We ran ωB97M-V/SMD//B3LYP-D4 on the aqueous Si(OSiH3)(OH)2-OSiH3 + HF2⁻ reaction (Si–O cleavage, SiO2 cluster model) (1 M etchant, 6 more waters treated explicitly, associative channel) (remark: this method missed its lab check) and found that its gas-phase electronic energy component of the Gibbs free energy of activation at 25 °C is -46.5 kJ mol⁻¹, its continuum solvation contribution to ΔG‡ at 25 °C is 16.1 kJ mol⁻¹, its zero-point energy contribution to the Gibbs free energy of activation at 25 °C is 12.5 kJ mol⁻¹, its finite-temperature enthalpy correction to the Gibbs free energy barrier (without ZPVE) at 25 °C is -3.5 kJ mol⁻¹ and its −TΔS‡ at 25 °C is 65.0 kJ mol⁻¹.